Calculated properties

CoNi3 in Imm2; LDA; net magnetic moment μ 0.9 μB per atom; vs experiment: CoNi3 (Fm-3m): saturation moment per atom = 0.9 μB (extrapolated to 0 K and infinite field, magnetic induction)
Sr2Cu2CoO2S2 in I4/mmm, Zn substituting for Cu, 1 in 8; r2SCAN (remark: doubtful: the cells may be in different spin or electronic states, so their differences needn't come from the stated change); average DOS within approximately ±0.4 eV of the Fermi level 0.093 states/eV per atom; spin polarization near the Fermi level -74.97 %; total spin magnetic moment of the cell 7.022 μ_B; largest atomic spin magnetic moment 2.396 μ_B
TaMo2Si2C5 in P3m1, neutral Li interstitial, 40-atom cell; vdW-DF-cx; average DOS within approximately ±0.4 eV of the Fermi level 0.463 states/eV per atom
Pd6SnSb2 in P-62m, neutral Pd vacancy (12-fold site), 27-atom cell; HSE06; average DOS within approximately ±0.4 eV of the Fermi level 0.333 states/eV per atom
Sb<sub>2</sub>As<sub>2</sub>Te<sub>3</sub> in Pm, no. 6; r²SCAN+D3(BJ); theoretical VBM–CBM gap 0.0 eV
SrCaBi<sub>6</sub> in P4/mmm, no. 123, substitutional In impurity at the Bi site (InBi) (next to 8 Bi and 4 Sr), 1-in-24 replacement; LAK (remark: doubtful: it includes the strain energy of another functional's geometry); substitution energy -0.3 eV
Ag3Zn2Al6 in R-3m, Ga substituting for Al (next to 9 Al and 3 Zn), 1 in 24; PBEsol; substitution energy 0.0 eV
TiTaO<sub>4</sub> in P2<sub>1</sub>/c, no. 14; r2SCAN; E<sub>form</sub> -3.1 eV per atom
orthorhombic perovskite cesium lead chloride; r²SCAN0; theoretical VBM–CBM gap 5.2 eV
RuCo<sub>2</sub>Cu (100) in I-4m2, no. 119, film 3.5 angstroms in thickness; r2SCAN; net magnetic moment μ 1.5 μB per atom
In<sub>6</sub>AlP<sub>5</sub>Sb<sub>2</sub> in R3m, no. 160, substitutional S impurity at the P site (SP) (site 2 of 5), doped with 5% sulfur; r2SCAN (remark: doubtful); total spin magnetic moment of the cell 0.156 μ_B; largest atomic spin magnetic moment 0.017 μ_B
Sc<sub>3</sub>AlN<sub>4</sub> in P-43m, no. 215; LDA; elastic Debye temperature θ<sub>D</sub> 545.2 K
PtZn<sub>2</sub>Al in P6<sub>3</sub>/mmc, no. 194, neutral antisite Al on the Zn sublattice (AlZn), pure-element reservoirs, 32-atom supercell; PBEsol; formation energy -0.5 eV
Co<sub>3</sub>IrSb<sub>4</sub>P<sub>4</sub> in P1, no. 1; AK13 (remark: doubtful); harmonic mean of the directional hole effective masses 0.410 mₑ
barium copper sulfur fluoride, (100) film, approx. thickness 8 Å, Br instead of the outermost F; r2SCAN; ionization energy 4.8 eV
Cs<sub>2</sub>ZnSi (010) in Cmcm, no. 63, film 19.4 angstroms in thickness; PBEsol; theoretical VBM–CBM gap 0.0 eV
ScZr8 in I4/mmm, (001) surface, 8.8 Å film; r2SCAN; average distance from each atom to its closest neighbor 3.046 angstrom; film thickness t from the outermost nuclear positions 6.904 angstrom; smallest interatomic separation 3.029 angstrom
MgCdZn<sub>4</sub>S<sub>6</sub> in Cm, no. 8; PBEsol; longitudinal wave velocity of the polycrystalline aggregate 5.205 km s⁻¹; transverse sound velocity v<sub>t</sub> of the polycrystalline aggregate 2.597 km s⁻¹; elastic Debye temperature θ<sub>D</sub> 316.4 K
TaNi<sub>9</sub>Zn<sub>2</sub> in P4/mmm, no. 123, substitutional Mg impurity at the Zn site (MgZn), 1-in-8 replacement; PBEsol; substitution energy 0.3 eV
Zn2SnSiAs4 in I-42m, neutral Si interstitial, 32-atom cell; r²SCAN+rVV10 (remark: doubtful); total spin magnetic moment of the cell 0.222 μ_B; largest atomic spin magnetic moment 0.026 μ_B
RhNi4Cu4 in I4/mmm, (001) surface, 3.5 Å film; HSE06; net magnetic moment μ 0.4 μB per atom
tantalum arsenide in I4<sub>1</sub>md, no. 109, substitutional Cu impurity at the Ta site (CuTa), 1-in-18 replacement; r2SCAN; substitution energy 3.2 eV
Ag<sub>2</sub>AlF<sub>5</sub>, (010) film, thickness: approx. 14 Å, indexing: ordered cell; r2SCAN; electron affinity 5.7 eV
Co5Pd3 in R3m, (11-20) surface, 5.2 Å film; PBEsol; net magnetic moment μ 1.3 μB per atom
Ti<sub>4</sub>WRu<sub>3</sub> in P4/mmm, no. 123; HSE06; average DOS within approximately ±0.4 eV of the Fermi level 0.398 states/eV per atom
CaFeGaO4 in Cmcm, neutral Li interstitial, 28-atom cell; N12 (remark: doubtful); total spin magnetic moment of the cell 0.244 μ_B; largest atomic spin magnetic moment 3.709 μ_B
CaLa<sub>2</sub>SnN in P2/m, no. 10, substitutional S impurity at the N site (SN), 1-in-6 replacement; PBEsol; substitution energy -0.1 eV
Ag<sub>3</sub>Cu<sub>2</sub>Al in P3m1, no. 156, neutral Cu vacancy (VCu) (site 1 of 2), cell size N<sub>atoms</sub> = 24; PBEsol; average DOS within approximately ±0.4 eV of the Fermi level 0.286 states/eV per atom
Ti<sub>3</sub>Se<sub>4</sub> (110) in C2/m, no. 12, film 13.3 angstroms in thickness; optB88-vdW; work function 4.7 eV
CsInVCl<sub>6</sub> in P312, no. 149, neutral Cl vacancy (Vac<sub>Cl</sub>), cell size N<sub>atoms</sub> = 27; r2SCAN (remark: not the ground state); theoretical widest gap in the density of states around E<sub>F</sub> 1.279 eV; theoretical energy gap between occupied and unoccupied states 0.238 eV
W2CrTeO12 in P1, triclinic; HSE06; theoretical widest gap in the density of states around E<sub>F</sub> 3.129 eV; theoretical energy gap between occupied and unoccupied states 3.129 eV
Si2GeO6 in Cm; r2SCAN; bulk modulus 236 GPa